amorphous ternary oxide containing indium and zinc in a mole ratio of 1 to 1, O atom (bonded to 4 In; 2.54 Å from the defect) at an O vacancy holding two H (charge +2; as one H on metal and a hydroxyl; the missing O was bonded to 3 In and 1 Zn; nearest metals Zn at 1.9 Å, In at 2.2 Å, In at 2.2 Å, In at 2.7 Å and Zn at 3.3 Å) by LAK on r2SCAN geometries (remark: such values missed their lab check; a learned potential made the glass; the structure isn't a minimum in HSE06) -> NQCC C_Q for ¹⁷O 2.22 MHz
the gas-phase dissociative electron attachment e⁻ + OsOF → OsF⁻ + O by PBE0-D3(BJ)//ωB97X-D3(BJ) (remark: not checked against measurements) -> minimum energy thermochemically required for the reaction at 0 K 4.22 eV
reaction Co(tmeda)Cl2* → Co(CH3N(CH2)CH2CH2N(CH3)CH3)Cl2* + H* on Si-terminated CoSi2(111), tmeda: tetramethylethylenediamine by rev-vdW-DF2 -> C–H distance in the transition state, breaking bond 1.64 angstrom, magnitude of the TS imaginary frequency with the slab atoms held fixed 590 1/cm, q_Bader(ads) at the TS -0.61 e, zero-point energy correction to the forward activation energy -0.17 eV
non-crystalline Si3N4 with 4.3 surface NH2 and 4.3 surface NH per square nanometer, full inhibitor layer of isopropanol (bound by iPrOH → C3H7O* + H*, opening a bond of the surface), inhibitor coverage 1.7 nm⁻² (molecules), 1.16 nm² cell by HSE06-D3(BJ)//r2SCAN+rVV10 (remark: r2SCAN+rVV10 missed its lab check on layers' densities and losses; one more molecule would fit; one patch of a glass that a learned potential made; sensitive to the site; the slab has a lower form; this layer may not form) -> mean reaction energy per molecule -1.66 eV, ΔE_rxn for re-adsorbing the most weakly bound molecule -1.50 eV
O-deficient site (V_O) with added N close to the a-SiO2/a-InGaZnO4 interface, 6.4 angstroms inside the InGaZnO4 (amorphous) from interface 1 by HISS (remark: one site in one model; a nearby site is lower; a lower state of another sort isn't counted; a lower structure may be missing; not checked against measurements) -> energy released on binding a free N atom, with the defect in charge state +2 both before and after 3.10 eV
amorphous SrTiO3, reaction Sr-O + H2O → Sr-OH + H-O of one molecule with one Sr-O bond, at one 2.59 Å bond picked as typical, with the attacked Sr bonded to 7 O, and the leaving O to 1 Ti and 3 Sr at angles of 89°, 97° and 110° to the bond by transition-state theory on r2SCAN+rVV10 (remark: not checked against measurements; a learned potential made the glass; other bonds change too; may be several orders of magnitude too high; the search is unsure in glasses with a metal; the attacked bond doesn't fully break; no tunnelling or back reaction) -> common logarithm of the rate constant in s⁻¹ at T = 25 °C, given a molecule neighboring the bond 11.1, lg r at 25 °C (reaction frequency r per bond in s⁻¹, gas uptake equilibrated at 1 bar) 3.2
otherwise adsorbate-free Ge(001)-2×1 at −1.5% in-plane strain, reaction H* + H* → H2(g) (recombinative desorption) at the two atoms of one dimer (Ge-H and Ge-H), A = 2.48 nm² per surface cell by rev-vdW-DF2//r2SCAN+rVV10 (remark: r2SCAN+rVV10 missed its lab check on barriers; a higher saddle may lie on the way; other bonds change too; the surface rearranged as it relaxed) -> reaction barrier 1.70 eV, energy barrier of the reverse surface reaction, from adsorbed products 0.96 eV
ZrAl3-type Pd3In (I4/mmm), r2SCAN structure by r2SCAN + SOC + Boltzmann transport with a constant mean free path (remark: the same calculation in r2SCAN missed its lab check) -> apparent carrier concentration from the magnitude of the mean Hall coefficient at 295 K 0.574 ×10²² cm⁻³, ratio of Hall mobility to mean free path (in nm) at 295 K 3.50 cm²/Vs
the gas-phase dissociation Cr(CO)2 → Cr(CO) + CO by B2GP-PLYP-D3(BJ)//ωB97X-D3(BJ) (remark: not checked against measurements) -> dissociation energy at 0 K 0.43 eV
amorphous Al2O3 with 7.2 OH/nm², MoO2Cl2 adsorbed on a full inhibitor layer of HCOOH (bound by HCOOH + OH* → CHO2* + H2O; 4.5 per nm²), less one molecule per cell,, 1.11 nm² slab cell, gas phase at 10 Pa by transition-state theory on rev-vdW-DF2//r2SCAN+rVV10 (remark: not checked against measurements; one patch of a glass that a learned potential made; the slab has a lower form; with estimated vibrations) -> log10(equilibrium coverage) of the molecularly adsorbed species at 400 °C, as a fraction of sites and with reactions neglected -8.7
Ir(111)-(2×2) with 0.25 ML of O in fcc sites, C atom (bonded to O and 2 C) of intact adsorbed acetone, adsorbed at an areal density of 0.98/nm² by RPBE ΔSCF on r2SCAN+rVV10 geometries (remark: not checked against measurements) -> core-level C 1s binding-energy shift (relative to C bonded to O and 2 C in gaseous acetone, after adding the adsorbate-free surface's work function) -2.20 eV
low quartz (SiO2), V_{Si}, overall spin moment 0 μB when the defect charge is 0, 1 μB when it is -1, metastable arrangement when it is -1 by DFT (r2SCAN) (remark: a lower electronic state was found; one charge is never the lowest (negative U); such energies were too low in their lab check) -> vertical photoionisation energy for electron release from charge state -1 6.08 eV, vertical optical emission energy, defect to valence band, charge -1 before capture 0.52 eV
CoSi (P213), free-standing 1.1 nm thick (100) film, 20 atomic layers, both faces Co/Si-terminated and cut 0.87 Å above the next Co/Si layer, with 5.2 O atoms/nm² adsorbed in an ordered layer on the top face by RPBE on rescaled r2SCAN geometries (remark: another spin state competes) -> density of states at the Fermi energy per conductor atom 0.525 states/(eV atom)
near-interfacial O_i defect in a SiO2/Si3N4 stack, 1.9 Å from interface 1 in a-SiO2, bonded to 2 Si for q = +2 and to 2 Si for q = -2 by hybrid DFT (HSE06) (remark: one site in one model; the defect moves or rebonds away from this site) -> integrated spin density in charge state +1 1 μ_B, nearest-neighbour distance of the O atom (O–Si), q = +1 1.609 angstrom, atomic charge of O in the intrinsic atomic orbital basis, charge state +1 -0.92 e, largest Hirshfeld-projected spin on any one atom, an N atom, charge state +1 0.49 μ_B
perovskite SrTiO3 with 1 Ba for Sr in 4 formula units, (001) film at -3% biaxial strain, space group Cmm2, pseudocubic axes a ≤ b by r2SCAN+rVV10 (remark: this method missed its lab check; for one orientation of the dopants; the cell is polar, so this may be a frozen ferroelectric's response; r2SCAN+rVV10 missed a lab check of how strain shifts anatase's soft mode; omits the quantum motion that keeps real SrTiO3 non-polar) -> frequency of the soft mode polarized along a 173 1/cm, frequency of the soft mode polarized along b 83 1/cm, frequency of the soft mode polarized along c 77 1/cm, proportion of the ionic dielectric response along a arising from the soft phonon 0.14, Δε_soft/ε_ion along b 0.22, ratio of the soft-mode dielectric strength to the ionic permittivity along c 0.37
SrTiO3 (perovskite, 4 f.u. cell, 1 La in place of Sr, 1 Al in place of Ti), lowest arrangement found, (110) film clamped to the lattice of SrRuO3, space group P1, pseudocubic axes a ≤ b by DFT-LDA (remark: the same calculation in PBEsol on the r2SCAN+rVV10 structure missed its lab check; for one orientation of the dopants) -> optical dielectric constant along the a axis 5.64, electronic dielectric constant ε_∞ along b 5.76, c-axis electronic dielectric constant 5.72
c-[C(CH2CH3)(O)CHCHCHCH]* + O* → c-[C(CH2CH3)(O)CHCCHCH]* + OH* on Rh(211) by harmonic transition-state theory on optB88-vdW//rev-vdW-DF2 (remark: the same calculation in rev-vdW-DF2 missed its lab check on barriers; a lower minimum lies just before the saddle) -> log10 of the forward rate constant in site⁻¹ s⁻¹ at 200 °C and unit coverages 3.8, log10 of the forward rate constant in site⁻¹ s⁻¹ at 300 °C and unit coverages 5.4, log10 of the forward rate constant in site⁻¹ s⁻¹ at 400 °C and unit coverages 6.5
Au, Cr_{Au} by RPBE (remark: the same calculation in PBEsol missed its lab check) -> isotropic elastic dipole (positive for lattice expansion) -1.6 eV
hydrogen transfer from adsorbed CHNH2 to the Si-terminated TiSi(210) surface (b < c < a setting) to form adsorbed CHNH by harmonic transition-state theory on rev-vdW-DF2 (remark: this method missed its lab check on barriers) -> decadic logarithm of the forward rate coefficient in s⁻¹ at 200 °C 1.8, decadic logarithm of the forward rate coefficient in s⁻¹ at 300 °C 3.8, decadic logarithm of the forward rate coefficient in s⁻¹ at 400 °C 5.3, log₁₀(k_−1/s⁻¹), reverse step, per site with θ = 1 for each reacting adsorbate, T = 300 °C 5.2
BO/W(110) by r2SCAN+rVV10//rev-vdW-DF2 (remark: the same calculation in rev-vdW-DF2 missed its lab check) -> formation energy referenced to gas-phase BH3, H2O and H2 -2.82 eV
gas-phase dissociative ionization e⁻ + GaH3(NHMe2) → GaH2(NHMe2)⁺ + H + 2 e⁻ by CCSD(T)//ωB97X-D3(BJ) (remark: not checked against measurements) -> minimum energy thermochemically required for the reaction at 0 K 8.94 eV
amorphous HfO2 with 6.7 OH/nm², reaction [C6H13S]* + HfCl4 → Cl* + [C6H13S]HfCl3 at a full inhibitor layer of hexanethiol (bound by HexSH + OH* → C6H13S* + H2O; 4.2 per nm²), 1.19 nm² slab cell, gas phase at 10 Pa by transition-state theory on ωB97M-V//r2SCAN+rVV10 (remark: not checked against measurements; in the adsorbed product the ligand only bridges to the surface; one patch of a glass that a learned potential made; other bonds change too; the separated products may be too high; with estimated vibrations) -> Arrhenius-form activation energy for release of the gaseous product from the surface at 250 °C 1.12 eV, common logarithm of k_des in s⁻¹ for the volatile product at 250 °C 9.7
InMe3 adsorbed on bare Ru(0001), coverage 0.99 per nm², reacted: split into InCH3 (on Ru) and 2 × CH3 (on Ru), 2 In-C bonds opened by r2SCAN+rVV10 (remark: this method missed its lab check) -> ΔE_ads, reactive, from the gas phase (exothermic < 0) -4.24 eV
fluorine substituting for oxygen in amorphous indium zinc oxide with In:Zn = 1:2, first coordination shell of the O site before defect formation: Zn 2.02 Å, In 2.09 Å, In 2.13 Å, Zn 2.22 Å by HISS (remark: a learned potential made the glass; not checked against measurements; one site in one model; may include the glass's own relaxation; the ion has left its site, so it's more like an interstitial near a neutral vacancy) -> (+1/−1) CTL below the CBM 0.10 eV